Simulation summary

At the HSE06+D3(BJ) level, Sn<sub>4</sub>SSe<sub>6</sub>Te in P3m1 (uniaxially strained by +4.5% along [11-20]) shows a calculated VBM–CBM gap of 0.00 eV.